DFT results

According to r2SCAN+rVV10, W(NtBu)2(NMe2)2 adsorbed on bare NiSi(010), in the setting Pnma, whose b is the shortest axis (molecular adsorption, coverage 0.44 nm⁻²) (remark: partly dissociated, with a bond stretched by over 18%; the thin slab distorts; the surface is metastable, as it has a lower form) has a shortest W_ads–Ni_surf bond distance of 2.53 angstrom, a shortest N_ads–Si_surf bond distance of 1.79 angstrom, a largest W-N bond length change upon adsorption of 0.374 angstrom, a largest C-N bond length change upon adsorption of 0.082 angstrom and a largest C-H bond length change upon adsorption of 0.011 angstrom.